DFT results

Formula  Space group  Case  Method  Remark  CBM effective mass [mₑ]  measured
BaSc₂TiO₆  #44  -  PBE  -  3.45  -
Pb₄SSeTe₂  #6  -  r2SCAN  -  0.44  -
CsKH₆SnO₆  #146  biaxially strained by +3% in the (0001) plane, cell otherwise fixed  PBE  -  0.44  -
Al3GaO6  Cm  -4.5% biaxial strain in the (010) plane  LDA  -  0.37  -
CdHgZn₂S₄  #156  +3% biaxial strain parallel to (0001)  PBEsol  -  0.10  -
beta-NaS  -  -  r2SCAN  -  0.52  -
NaLiBi₂O₆  #155  -  PBE  -  0.50  -
ScCu₂GaO₄  #12  -  PBE  -  0.48  -
ScTaO₄  #36  -  PBE  -  2.20  -
InGa₂N₃  #8  -3% strain along [010], no Poisson relaxation  PBEsol  -  0.10  -
beta-Si3N4  P63/m  -0.5% biaxial strain in the (10-10) plane  PBEsol  -  0.50  Si3N4 (amorphous): electron mass 0.5 m_e (film, approximate value)
ScInAl₂O₆  #146  -1% biaxial strain parallel to (101̄0)  PBEsol  -  0.41  -
GeC7  P-43m  +1% biaxial strain in the (001) plane  PBEsol  -  0.42  -
Hf₂Zr₃S₇Se₃  #156  +1.5% biaxial strain parallel to (0001)  rev-vdW-DF2  -  0.76  -
Sn₃N₄  #159  -  PBEsol  doubtful: the gap is so narrow that the bands may be inverted  0.09  -
TiGeSiO6  P2  -  r2SCAN  -  3.22  -
Ce2ZrO6  Immm  -  PBE  doubtful  5.23  -
YScGaN3  P3m1  -  r2SCAN  -  0.38  -
cubic BaTiO₃  #221  [001]–[110] shear strain: +1.8%  PBE  doubtful: the result may have an error that comes from the set-up or the analysis  0.61  BaTiO3 (P4mm): electron mass 6.5 m_e (n-type)
Sb₂O₅  #14  -  PBEsol  -  0.20  -
HfZrO₄  #7  -  PBEsol  doubtful  1.76  -
rocksalt KBr  #225  under 3 GPa  rSCAN  -  0.36  KBr (Fm-3m) at ambient pressure: electron mass 0.7 m_e (polaron mass, cyclotron resonance)
AgScPt3O8  R3m  -  PW91  -  1.42  -
In₃Al₂BN₆  #156  -  r2SCAN  -  0.16  -